v2-sregTM run on Fe3PtAl4 in P4/mmm, neutral vacancy on the iron sublattice (site 1 of 3), supercell of 32 atoms finished: mean density of states in a window of roughly ±0.4 eV centred on EF = 0.714 states/eV per atom, spin polarization ratio near the Fermi energy = -33.29 %, largest local magnetic moment (spin contribution) = 1.512 Bohr magnetons
optB88-vdW run on Ga3As2Sb in R3, neutral vacancy on the gallium sublattice (site 4 of 4), 24-site supercell, all Δμ = 0 relative to the elemental phases (remark: doubtful: it includes the strain energy of another functional's geometry) finished: formation energy = 2.31 eV
HSE run on Rb2LiRhBr6 in P-3m1, (11-20) surface, 7.3 Å film finished: valence band maximum below the vacuum level = 6.78 eV
HISS run on Sc7TaPt2Pd4Zn2 in R3m, widely separated impurity pair finished: mean density of states in a window of roughly ±0.4 eV centred on EF = 0.481 states/eV per atom
PET-OMat-S (machine-learned potential) run on MgMnZn6 in Amm2 (remark: doubtful: it relaxed to a cell whose proportions differ from the given one's by over 8%) finished: bulk modulus = 67 GPa
SCAN+rVV10 run on shcherbinaite (divanadium pentoxide), arsenic on the oxygen site (2-fold site), 1/20 substitution (remark: doubtful: it includes the strain energy of another functional's geometry) finished: substitution energy E_sub = 2.29 eV
SOGGA run on BaMo2O6 in P-31m finished: mean density of states in a window of roughly ±0.4 eV centred on EF = 0.455 states/eV per atom, spin polarization ratio near the Fermi energy = 52.64 %, largest local magnetic moment (spin contribution) = 0.878 Bohr magnetons
HSE run on Pd3V2S8, nanosheet finished: computed largest eigenvalue gap in the neighborhood of the Fermi level = 2.766 eV, computed HOMO-LUMO gap = 2.766 eV
DFT-LDA run on Cd4HgZn3Se8 in Cm, neutral vacancy on the selenium sublattice (site 5 of 8), 32-site supercell, all Δμ = 0 relative to the elemental phases (remark: doubtful: it includes the strain energy of another functional's geometry) finished: formation energy = 3.29 eV
PET-OMat-S (machine-learned potential) run on CaPd3Bi in Imma, neutral palladium-on-bismuth antisite, 30-site supercell, all Δμ = 0 relative to the elemental phases finished: formation energy = 0.47 eV
r²SCAN run on TiMo (010) surface in Pmmn, 14.1 Å thick film finished: surface energy γ = 2.70 J/m2
r²SCAN run on V2Se3 in Cm, titanium on the vanadium site (site 2 of 3), 1/12 substitution finished: net spin magnetisation per cell = 23 Bohr magnetons, largest local magnetic moment (spin contribution) = 2.351 Bohr magnetons